Computed values

[scalar-relativistic ωB97M-V] isolated neutral H–Au atom pair, lowest-energy state found, with respect to the isolated atoms (remark: not checked against measurements): interaction energy (1.3 Å apart) = -2.229 eV
[scalar-relativistic r²SCAN] isolated neutral Ar–In atom pair, lowest-energy state found, with respect to the isolated atoms (remark: not checked against measurements): interaction energy (3.25 Å apart) = 0.010 eV
[scalar-relativistic MP2] isolated neutral Na–W atom pair, lowest-energy state found, with respect to the isolated atoms (remark: not checked against measurements; lacks spin-orbit coupling, which matters here): interaction energy (1.5 Å apart) = 13.10 eV
[scalar-relativistic r²SCAN] an isolated pair of neutral O and Pd atoms, lowest electronic state found, relative to the separate atoms (remark: not checked against measurements): interaction energy (1.1 Å apart) = 23.93 eV, interaction energy (1.2 Å apart) = 12.42 eV, interaction energy (1.3 Å apart) = 5.396 eV, interaction energy (1.4 Å apart) = 1.214 eV, interaction energy (1.5 Å apart) = -1.168 eV, interaction energy (1.6 Å apart) = -2.428 eV